Calculated properties

## La2YCuO6 (P2/m)
PBEsol results
formation enthalpy: -2.8 eV per atom

## NbMoSi4C6 (Pmm2)
HSE06 results
average volume per atom: 11 Å3/atom

## Zn5S2Se2Te (R3m), +3% biaxial strain in the (10-10) plane
MACE-MPA-0 (machine-learned potential) results
strain energy E_s: 12.88 meV/atom
average in-plane stress (tensile positive): 2.853 GPa

## Nb2Ga (P-62m)
HSE06 results
theoretical band gap: 0.0 eV

## NbFePt2 (P4/mmm), on the lattice of NbZnPt2
HSE06 results
magnetic moment: 0.5 μB per atom

## Cs2K2Cd2Te3Se (C2)
PBEsol results
conduction-band effective mass: 0.15 m_0

## InAl3P2SbAs (Cm)
AM05 results
average volume per atom: 24 Å3/atom

## TaMo3CN (Imm2)
PET-OMAD-S (machine-learned potential) results
lowest Γ-point phonon frequency excluding acoustic modes (imaginary reported as negative): 130.8 cm-1

## In5AlSb6 (Pmm2)
r2SCAN0 results
theoretical band gap: 1.3 eV

## IO2F (Cc), +1% biaxial strain in the (010) plane
QSGW results
theoretical band gap: 5.0 eV

## CaSbO2Cl (P2_1/m)
revTPSS results
theoretical direct band gap: 3.973 eV

## Sc2TeS (R3m), -2% biaxial strain in the (11-20) plane
r2SCAN results
average Fermi velocity: 2.702 10⁵ m/s
strain energy E_s: 9.832 meV/atom
average in-plane stress (tensile positive): -3.803 GPa